DFT results

Q: What does r2SCAN on r2SCAN+rVV10 geometries give for γ-InSe (R3m) doped with Si on 6.25% of the In sites (1.1×10²¹ cm⁻³) (bulk layered crystal, periodic array of neutral dopants, site beside 3 Se and 1 In (in its layer's upper half, along z), at the undoped r2SCAN+rVV10 lattice, site symmetry 3m) (remark: not checked against measurements; another form is close in energy, and other methods may prefer it)?
A: The SOC-induced change in EF − E_CBM (undoped host, rigid-band approximation, same electron concentration) is -0.006 eV.

Q: What does r2SCAN give for BAs (F-43m) with a substitutional cadmium concentration of 1.1×10²¹ cm⁻³ (3.12% of the boron sublattice) (periodically repeated neutral dopants, lattice constants fixed at the undoped r2SCAN values) (remark: not checked against measurements)?
A: The change in the hole Fermi energy due to spin-orbit coupling (measured down from the valence band edge, rigid-band undoped host, same hole count) is 0.064 eV.

Task: estimate the r2SCAN result for F-43m SiGe containing 7.3×10²⁰ cm⁻³ of Mg_Si defects (3.12% of Si sites) (ordered-alloy model, periodic arrangement of neutral dopant atoms, cell size and shape as in the undoped r2SCAN bulk) (remark: not checked against measurements).
Answer: change in the hole Fermi energy due to spin-orbit coupling (measured down from the valence band edge, rigid-band undoped host, same hole count) 0.056 eV

Task: estimate the r2SCAN result for α-Ga2O3 (R-3c) with Ge on 1.56% of the Ga sites (6.5×10²⁰ cm⁻³) (periodic array of neutral dopants, at the undoped r2SCAN lattice) (remark: not checked against measurements).
Answer: SOC-induced change in EF − E_CBM (undoped host, rigid-band approximation, same electron concentration) 0.000 eV

Q: What does r2SCAN give for MgZnO2 (Pmc21) with 6.25% of the Zn sites occupied by In (1.3×10²¹ cm⁻³) (ordered-alloy model, periodic arrangement of neutral dopant atoms, cell size and shape as in the undoped r2SCAN bulk) (remark: not checked against measurements)?
A: The SOC-induced change in EF − E_CBM (undoped host, rigid-band approximation, same electron concentration) is 0.000 eV.

Task: estimate the r2SCAN on r2SCAN+rVV10 geometries result for 2H-WSe2:Hf (P63/mmc, [Hf] = 6.7×10²⁰ cm⁻³, 4.17% of W sites) (charge-neutral periodic doped supercell of the layered bulk, at the pristine r2SCAN+rVV10 lattice parameters) (remark: not checked against measurements).
Answer: change in the hole Fermi energy due to spin-orbit coupling (measured down from the valence band edge, rigid-band undoped host, same hole count) -0.048 eV